crystal & symmetry & theory & result \\
\hline
SiSe$_{2}$ (silicon(IV) selenide) & C222$_{1}$, orthorhombic & GW (G0W0@PBEsol) & calculated lowest direct band-gap energy E$_{dir}$ 3.068 eV \\
SrPbHf2S2O4 & Cm & GGA-PBEsol & ⟨ε$_{∞}$⟩ 6.750; long-wavelength refractive index n$_{∞}$ averaged over polarisation directions 2.598 \\
MgAg$_{2}$SiSSe$_{3}$ & Cm, monoclinic & M06-2X & calculated energy gap 4.27 eV \\
Ti3InAl2 & P4/mmm & PET-OMAD-S (machine-learned potential) & elastic stiffness constant C$_{44}$ 94.07 GPa; Poisson's ratio (Voigt–Reuss–Hill average) 0.275; isotropic aggregate V$_{P}$ 5.938 km/s; polycrystalline transverse sound velocity 3.308 km/s; Debye temperature from elastic constants 429.2 K \\